First-principles data

Formula & Space group & System & Theory & Remark & Result \\
\hline
amorphous InGaZnO₄ surface with 6.9 OH groups per nm² & - & band of the antisymmetric W-F stretch of F bonded to W (mixed with the Ga-O stretch of OH bonded to Ga and In; 2 modes per cell) at the reacting site after the step O-H* + O-WF5* → (O)2WF4* + HF (earlier: WF6 binds at O-H and loses F as HF), 1.2 nm² cell & rev-vdW-DF2 & such values missed their lab check in r2SCAN+rVV10; one small patch, and a learned potential made the glass; the product may have lower forms & harmonic band position averaged over modes with intensities as weights 532 cm^-1 \\
Cl adsorbed on clean Ta(110), coverage 9.8 nm⁻² & - & 0.92 nm² cell & r2SCAN+rVV10 & from a provisional projection & mean ICOHP per Cl-Ta bond, added Cl with 3 Ta neighbors -2.42 eV; mean BO(Cl–Ta) by ICOBI, added Cl bonded to 3 Ta 0.32 \\
Al(OH)₂(H₂O)-NHAl(OH)₂(H₂O) + HF₂⁻ + NH₄⁺ reaction (aqueous, Al-N cleavage, AlN cluster model) & - & 3 further explicit waters, etchant at 1 mol/L, its parts already together, a path on which the metal first binds the new group & ωB97M-V/SMD//B3LYP-D4 & this method missed its lab check; includes the metal's uptake of water; the metal may hold too few waters; forms with a further bridge, which can be much lower, were left out & electronic energy of the first saddle point (Al–F bond formation) measured from the separated reactants -96.1 kJ/mol \\
amorphous Ga-Zn mixed oxide with a molar Ga-to-Zn ratio of 1:2 & - & O atom (bonded to 2 Ga and 1 Zn; 3.70 Å from the defect) at an O vacancy holding two H (charge +2; as one H on metal and a hydroxyl; the missing O was bonded to 1 Ga and 3 Zn; nearest metals Zn at 1.7 Å, Zn at 2.0 Å, Zn at 2.9 Å, Ga at 3.0 Å and Zn at 3.1 Å) & LAK on r2SCAN geometries & such values missed their lab check; a learned potential made the glass; includes a lasting rearrangement of the glass & ¹⁷O QCC (C_Q) 4.65 MHz \\
Ir(111) + 0.25 ML O (fcc hollow, 2×2 supercell) & - & reaction Pt(MeCp)Me3 → Pt(MeCp)Me2* + Me* (dissociative adsorption), 1.02 nm² cell & rev-vdW-DF2//r2SCAN+rVV10 & not checked against measurements & pre-reaction adsorption energy, negative when bound -1.02 eV; E(product) − E(separated reactants) -2.06 eV \\
monoclinic HfO₂ & #14 & (Liᵢ + In(Hf)) complex, in its lowest form at each charge & DFT (r2SCAN) & not checked against measurements & relaxation volume of the defect with charge 0 5.8 Å³; formation energy sensitivity to equibiaxial tensile strain in the (001) plane for the defect with charge 0, ∂E_form/∂ε -76 meV/%; formation energy change per unit tensile strain under [100] uniaxial stress, defect charge 0 -56 meV/% \\
Si(OH)₂(CH₃)(OSiH₃) + NH₂OH → CH₄ + Si(OH)₂(ONH₂)(OSiH₃) (in water) & - & undissociated molecules at 1 mol/L in pure water, no explicit solvent & DLPNO-CCSD(T)/CBS//B3LYP-D4 plus ωB97M-V/SMD solvation & checked against only a few measurements & reaction Gibbs energy ΔrG at 25 °C -88.0 kJ/mol \\
β-Si3N4 & P63/m & B on Si's site next to O on N's site, on the N site with 3 Si neighbours at a mean 1.74 Å, net spin 1 μB at charge -1 and 0 μB at charge -2, in a metastable form at charge -2 & HISS & one charge is never the lowest (negative U); the pair isn't bound at some charges; such values missed their lab check & vertical absorption energy for exciting an electron from the defect at charge -2 to the conduction band 2.58 eV; photon energy of vertical emission on hole capture at charge -2, if radiative 4.04 eV \\
reaction CuI* → Cu* + I* on Al-terminated θ-CuAl₂(001) precovered with 6.8 CH₃ per nm² & - & 1.46 nm² cell & harmonic transition-state theory on rev-vdW-DF2 & this method missed its lab check on clean surfaces' barriers; the surface itself rearranges; the layer rearranges into a higher form than its reference, and a lower one may exist; an adsorbed atom has sunk below the surface; no saddle, as the path falls straight to the products & base-10 logarithm of the per-site reverse rate constant in s⁻¹ at 300 °C and unit coverages 10.1 \\
amorphous In-Ga mixed oxide with a molar In-to-Ga ratio of 2:1 & - & O atom (bonded to 3 In and 1 Ga; 3.48 Å from the defect) at an O vacancy (charge 0; the missing O was bonded to 1 In and 2 Ga; nearest metals Ga at 1.7 Å, Ga at 2.0 Å, In at 2.4 Å, In at 2.9 Å and Ga at 3.7 Å) & LAK on r2SCAN geometries & such values missed their lab check; a learned potential made the glass; it may ionize in a larger cell; the sign means little, as η is near 1 & ¹⁷O QCC (C_Q) -1.49 MHz \\
reaction Ru(cymene)(tmm)* + O* → Ru(CH2C(CH)CH2)(cymene)* + OH* on Ru(0001) precovered with 7.5 O per nm² & - & 1.59 nm² cell, cymene: p-cymene, tmm: trimethylenemethane & RPBE//rev-vdW-DF2 & the clean surface's cell may differ in width & transition-state energy relative to that on the clean surface, both referenced to the gas phase 0.63 eV \\
tetragonal (P42/nmc) Hf0.25Zr0.75O2 with Sc on 12.5% of the cation sites and compensating vacancies on 3.12% of the O sites & - & stress-free, one quasi-random Zr21Hf7Sc4O62 cell & DFT (r2SCAN) & the same calculation in r2SCAN+rVV10 missed its lab check & energy referenced to the polar Pca21 structure 4.4 meV per formula unit \\
aqueous oxidation of the Si-B bond of Si(OH)3-BH3⁻ (a cluster model of boron-doped silicon) by HO2⁻ & - & 3 further explicit waters, etchant at 1 mol/L, one-step oxidation & DLPNO-CCSD(T)/CBS//B3LYP-D4 plus ωB97M-V/SMD solvation & this method missed its lab check; the change with temperature is unreliable; continuum solvation is poor at so high a charge & log10 of the Eyring rate constant per bond (s⁻¹) at 80 °C and 1 M etchant 1.3 \\
amorphous In-Ga-Zn oxide (In:Ga:Zn = 1:3:2) & - & O atom (bonded to 2 Ga and 1 Zn; 3.33 Å from the defect) at an O vacancy holding one H (charge -1; as H on metal; the missing O was bonded to 2 Ga and 1 Zn; nearest metals Ga at 1.5 Å, Ga at 1.7 Å, Zn at 2.3 Å, Ga at 3.2 Å and Ga at 3.3 Å) & DFT (r2SCAN) & such values missed their lab check; a learned potential made the glass; metals trap two of the electrons, and in HSE06 such forms are almost never as stable as charge +1 & ¹⁷O QCC (C_Q) 4.42 MHz; EFG asymmetry parameter η 0.31 \\
the aqueous cleavage of the Ge-Ge bond of Ge(GeH3)(OH)F-GeH3 (a cluster model of germanium) by water & - & 3 further explicit waters, in pure water, associative path & LC-ωPBE-D3(BJ)/SMD//B3LYP-D4 & this method missed its lab check & relative Gibbs energy of the pre-reactive complex (25 °C, separated reactants as zero) 16.3 kJ/mol; Gibbs energy change from the separated reactants to the first intermediate (adduct) at 25 °C 71.2 kJ/mol; G(TS2) − G(separated reactants) for the Ge–Ge bond-breaking step at 25 °C 151.8 kJ/mol; ΔG of the second intermediate vs. separated reactants (bond broken, new group bound to the center, 25 °C) 146.4 kJ/mol; ΔG(separated reactants → product complex) at 25 °C 10.3 kJ/mol \\
zinc-blende SiC & - & (V(Si) + B(Si)) complex, 3C polytype, charge -1, spin 1, about Cs symmetry, nucleus: B with 4 C at 1.66 to 1.79 Å, part of the defect, 4.96 Å from the atom with the most spin & PBEsol on HSE06 geometries & the ground state is unsure; may be spin-contaminated; the sign means little, as η is near 1 & boron-11 quadrupole coupling constant (QCC) -0.58 MHz \\
a-In–Ga–Zn–O with cation ratio In:Ga:Zn = 5:1:6 & - & O atom (bonded to 4 Zn; 3.94 Å from the defect) at interstitial H (charge -1; as a hydroxyl; nearest metals Zn at 2.5 Å, Zn at 2.6 Å, Ga at 2.6 Å, Zn at 2.7 Å and Zn at 3.0 Å) & DFT (r2SCAN) & such values missed their lab check; a learned potential made the glass; it may ionize in a larger cell; metals trap two of the electrons, and in HSE06 such forms are almost never as stable as charge +1; includes a lasting rearrangement of the glass & ¹⁷O QCC (C_Q) -2.01 MHz; EFG asymmetry parameter η 0.25 \\
Si at the Σ9 (111)/(-1-15)[1-10] asymmetric tilt grain boundary in fcc Cu & - & substituting for Cu 1.6 Å from the boundary plane, one solute atom per 1.00 nm² & DFT (r2SCAN) & this method missed its lab check & segregation energy ΔE_seg from a bulk Cu substitutional site (negative if bound) -0.18 eV \\
reaction Ru(chd)(CO)3* → Ru(cyclo[CH2CHCHCHCHCH])(CO)3* + H* on Al-terminated RuAl(100) precovered with 1.9 CH3CH(CH2)CH3 per nm² & - & 1.61 nm² cell, chd: 1,3-cyclohexadiene & r2SCAN+rVV10//rev-vdW-DF2 & the same calculation in rev-vdW-DF2 missed its lab check on clean surfaces' barriers; it binds differently on the clean surface & transition-state energy relative to that on the clean surface, both referenced to the gas phase 0.18 eV \\
clean TiN(100) & - & one impact of a neutral 25 eV Ar atom, incident along the normal, aimed at a point 0.1 Å from the middle of the widest gap between the top atoms, on a line that passes 1.40 Å from N at the top and 1.58 Å from N at the top, slab at 0 K, depths below the host's highest atom, negative above it & r2SCAN molecular dynamics & one trajectory, not a mean & instantaneous projectile kinetic energy (t = 1.2 fs) 25.04 eV; instantaneous projectile kinetic energy (t = 7.1 fs) 25.00 eV; instantaneous projectile kinetic energy (t = 13 fs) 24.72 eV; instantaneous projectile kinetic energy (t = 19 fs) 22.91 eV; instantaneous projectile kinetic energy (t = 25.5 fs) 16.05 eV; instantaneous projectile kinetic energy (t = 32.4 fs) 5.70 eV \\
the gas-phase oxidative addition Mo(EtCp)2 + SiH4 → MoH(EtCp)2(SiH3) & - & - & transition-state theory with Eckart tunneling on ωB97M-V//ωB97X-D3(BJ) & this method missed its lab check on rates; spin-contaminated; needs a change of spin, so may be far slower; another path, which needs no crossing of spins, may set the rate; may be far slower at low pressure & common logarithm of the limiting high-pressure reaction probability per collision via the singlet route at 100 °C -10.3; common logarithm of the limiting high-pressure reaction probability per collision via the singlet route at 200 °C -9.0; common logarithm of the limiting high-pressure reaction probability per collision via the singlet route at 300 °C -8.2; common logarithm of the limiting high-pressure reaction probability per collision via the singlet route at 400 °C -7.5 \\
sinoite (Si₂N₂O) & - & Znᵢ, in the lowest form on its migration path & DFT (r2SCAN) & not checked against measurements & lowest principal elastic dipole moment at charge +2 and EF = Ev (positive sign: defect expands the lattice) -14.7 eV; middle principal elastic dipole moment at charge +2, Fermi level at VBM (sign convention: positive expands the crystal) -13.4 eV; largest elastic dipole eigenvalue at charge +2, Fermi energy at the valence-band maximum (positive if the lattice expands) -10.9 eV \\
Co(CO)(NO)* ⟶ Co(NO)* + CO* on Al/Co-terminated CoAl(110) with an O areal density of 11.0 atoms per nm² & - & 0.91 nm² cell & optB88-vdW//rev-vdW-DF2 & the same calculation in rev-vdW-DF2 missed its lab check on clean surfaces' barriers; the surface itself rearranges; the program warned about an electronic state & ETS − EIS, with the adsorbed reactant as initial state 0.52 eV \\
clean C54-TiSi₂(001) & - & C atom (bonded to 3 H and C; one of 6 alike) of intact adsorbed Ti(OiPr)4, coverage 0.64 per nm² & r2SCAN ΔSCF on r2SCAN+rVV10 geometries & its lab check passed, but had no case like this; the thin slab distorts; the surface is metastable, as it has a lower form; the hole is probably overscreened in this small cell; a charge-transfer final state, so the main line may lie higher & C 1s binding energy (referenced to the Fermi level, calibrated to one measured line) 285.33 eV \\
fluorinated wurtzite ZnO(10-10), with 11.9 F per nm² & - & surface Zn atom (bonded to 2 F and O, and to 2 F of the adsorbate; 2.6 Å below the adsorbate-free surface's top heavy atom) beside reacted MoF6 (split into F5MoO (with O from the slab, on Zn) and F (on Zn)), coverage 0.75 per nm² & PBEsol ΔSCF on r2SCAN+rVV10 geometries & its lab check passed, but had no case like this; the surface is metastable, as it has a lower form; other products may be lower & Zn 2p3/2 core-level shift with respect to the substrate line 0.84 eV \\
gaseous n-C5H12 & - & name: pentane & binary-encounter-Bethe (BEB) theory on G0W0 levels//ωB97X-D3(BJ) & not checked against measurements & Maxwell-averaged electron ionisation rate coefficient ⟨σv⟩ at Te = 2 eV 2e-16 m³/s; Maxwell-averaged electron ionisation rate coefficient ⟨σv⟩ at Te = 3 eV 2.1e-15 m³/s; Maxwell-averaged electron ionisation rate coefficient ⟨σv⟩ at Te = 5 eV 1.7e-14 m³/s; Maxwell-averaged electron ionisation rate coefficient ⟨σv⟩ at Te = 10 eV 9.8e-14 m³/s \\
amorphous In-Zn mixed oxide with a molar In-to-Zn ratio of 1:5 & - & O atom (bonded to 2 In and 2 Zn at 2.02 to 2.19 Å), defect-free, quenched sample 4 & DFT (r2SCAN) & such values missed their lab check; a learned potential made the glass & ¹⁷O QCC (C_Q) -3.06 MHz; EFG asymmetry parameter η 0.70 \\
hydroxylated α-Al₂O₃(0001) (15.3 bridging OH/nm²) & - & Al atom (in C4H10AlO4; bonded to O and C, and to 3 O of the surface) of the adsorbed product of the step O-AlMe(OiPr)* + O3 → O-AlMe(OCMe2-OOOH)* (earlier: AlMe2(OiPr) monomer binds at O-H and loses Me as CH4), coverage 0.73 per nm² & r2SCAN+rVV10 & the product may have lower forms & length of the Al–O bond 1.84 Å; length of the Al–C bond 1.97 Å; length of the shortest bond from aluminum to surface oxygen 1.77 Å; longest Al–O bond length to the surface 2.14 Å; vertical position with respect to the top non-H surface atom prior to adsorption 1.3 Å \\
As vacancy close to the In₀.₅Ga₀.₅As(110)/Al₂O₃ interface & - & 7.1 Å into the In0.5Ga0.5As from interface 1, the upper (110) face of In0.5Ga0.5As against Al2O3, at a site bonded to 2 Ga + 2 In & hybrid DFT (HSE06) & one site in one model & total spin magnetic moment (q = 0) 1 Bohr magnetons; shortest In···In separation across the vacancy, charge state 0 3.11 Å; largest Hirshfeld atomic magnetic moment, on Ga, in charge state 0 0.26 Bohr magnetons \\
dissociation of adsorbed SiH₂Cl to adsorbed SiHCl and H on Sc/Si-terminated ScSi(010) (unit cell with c < a < b) & - & - & RPBE//rev-vdW-DF2 & not checked against measurements; a pose with a barely broken bond is lower & ΔrE for separately adsorbed species -0.10 eV \\
MoP & #187 & WC-type structure, in shear on (10-10) along [-12-10], other stresses relaxed & DFT (r2SCAN) & - & shear modulus G at small strain 122 GPa \\
a-In–Ga–Zn–O with cation ratio In:Ga:Zn = 4:2:3 & - & Zn atom (bonded to 5 O; 3.58 Å from the defect) at an O vacancy holding one H (charge -1; as H on metal; the missing O was bonded to 1 In, 1 Ga and 1 Zn; nearest metals Ga at 1.8 Å, Zn at 2.5 Å, In at 2.6 Å, Zn at 3.0 Å and In at 3.5 Å) & DFT (r2SCAN) & not checked against measurements; a learned potential made the glass; it may ionize in a larger cell; metals trap two of the electrons, and in HSE06 such forms are almost never as stable as charge +1; without the cell's charged background, about 0.2 eV higher per unit of positive charge; with the core hole its sign may differ & ΔEB(Zn 1s, initial state) with respect to the pristine-film Zn average 0.06 eV; initial-state ΔBE(Zn 1s) vs. the same atom without the defect 0.06 eV \\